{"compound": "gaseous NiF(iPr-amd)⁻", "system": "doublet, anion of: (N,N'-diisopropylacetamidinato)fluoronickel", "method": "ωB97X-D3(BJ)", "Hirshfeld charge q(Ni) [e]": -0.02, "Hirshfeld charge q(F) [e]": -0.48, "stockholder (Hirshfeld) charge of the N,N'-diisopropylacetamidinato ligand [e]": -0.51, "spin population (Hirshfeld) of the nickel atom": 0.94, "spin population (Hirshfeld) of the fluorine atom": 0.03, "Hirshfeld spin population on the N,N'-diisopropylacetamidinato ligand": 0.04}